{"compound": "BiCrTeO6", "space_group": "P-31c", "method": "r2SCAN+U", "density [g/cm³]": 6.95, "energy above competing phases [meV/atom]": -17}
{"compound": "orthorhombic GaO6Sm3", "space_group": "Cmc2_1", "method": "HSE06", "density [g/cm³]": 7.20, "energy above competing phases [meV/atom]": -13}
{"compound": "orthorhombic HIrO2", "space_group": "Pnnm", "method": "r2SCAN+rVV10", "density [g/cm³]": 11.21, "cohesive energy [eV/atom]": 4.76}
{"compound": "rhombohedral I2Mg5O12", "space_group": "R-3", "method": "r2SCAN", "density [g/cm³]": 4.68, "energy above competing phases [meV/atom]": -46, "cohesive energy [eV/atom]": 4.14}